Compound & Space group & System & Method & Remark & Migration barrier for interstitial H along the easiest path [eV] \\
\hline
GaAlTiO5 & Pnma & ion: H, by: interstitial, directions: 1 & r²SCAN (on a learned potential's structures, which DFT didn't relax again where its forces were small, with any size correction from that potential's own relaxations) & - & 0.22 \\
hexagonal InGaO3 & P63/mmc & - & r²SCAN (on a learned potential's structures, which DFT didn't relax again where its forces were small, with any size correction from that potential's own relaxations) & - & 0.29 \\
two-layer pseudowollastonite (CaSiO$_{3}$) & - & ion: H, by: interstitial, directions: 1 & SCAN (on a learned potential's structures, which DFT didn't relax again where its forces were small, with any size correction from that potential's own relaxations) & - & 0.23 \\
MnFeO2 & C2/m & ion: H, by: interstitial, directions: 1 & r²SCAN+U (on a learned potential's structures, which DFT didn't relax again where its forces were small, with any size correction from that potential's own relaxations) & here with no correction for the supercell's size & 0.37 \\
Al$_{3}$VO$_{6}$ & C2/m, No. 12 & ion: H, by: interstitial, directions: 1 & r²SCAN+U (on a learned potential's structures, which DFT didn't relax again where its forces were small, with any size correction from that potential's own relaxations) & - & 0.13 \\
CaMgO$_{2}$ & R$\bar{3}$m, No. 166 & ion: H, by: interstitial, directions: 1 & r²SCAN (on a learned potential's structures, which DFT didn't relax again where its forces were small, with any size correction from that potential's own relaxations) & here with no correction for the supercell's size & 0.22 \\
MgTi$_{3}$V$_{2}$Si$_{2}$O$_{16}$ & C2/m, No. 12 & ion: H, by: interstitial, directions: 1 & r²SCAN (on a learned potential's structures, which DFT didn't relax again where its forces were small, with any size correction from that potential's own relaxations) & - & 0.06 \\
CaMnO3 & Pnma & ion: H, by: interstitial, directions: 1 & r²SCAN (on a learned potential's structures, which DFT didn't relax again where its forces were small, with any size correction from that potential's own relaxations) & - & 0.43 \\